First-principles data

Calculations on AlMn (Pmma) with r2SCAN with spin–orbit coupling yield a m_orb(Mn) for M ∥ a of 0.016 μB and a Mn orbital moment for magnetization along the b axis of 0.014 μB.

With r2SCAN with spin–orbit coupling, we obtain for PdFeLaSi2 (I-4m2) a m_orb(Fe) for M ∥ [1 −1 0] of 0.078 μB and a m_orb(Fe) for M ∥ [110] of 0.076 μB.

Calculations on PdCo2Sc4 (R-3m) with r2SCAN with spin–orbit coupling yield a m_orb(Co) for M ∥ a of 0.038 μB and an orbital moment of Co with magnetisation in the [0.50 1 0.20] direction of 0.038 μB.

Calculations on CoFe5Ti6 (Cmmm) with r2SCAN with spin–orbit coupling yield a cobalt orbital moment m_orb for S ∥ c of 0.040 μB and a Co orbital moment for magnetization along the b axis of 0.040 μB.